Formula & Space group & System & Method & Remark & Result \\
\hline
PtSnSe4 & C2/m & 2D form, number of layers: 2 & HSE06 & - & electron affinity χ 4.70 eV \\
Ni2Cu3 & I4/mmm & (110) surface, 5.3 Å film & PBE & - & electronic density of states near the Fermi level (within about 0.2 eV) 1.109 states/eV per atom; electron spin polarization in an energy window around E_F -63.40 %; highest spin moment of any atom 0.424 Bohr magnetons \\
ordered Hf0.25Zr0.25Ti0.5Si2 & Cm & neutral native Hf interstitial, 24-atom supercell, elemental reference states & r2SCAN & doubtful: a label or description may not fit the structure that was computed & formation energy 4.20 eV \\
ScSbSe2Te & R3m & - & HSE06 & - & calculated band gap 0.76 eV \\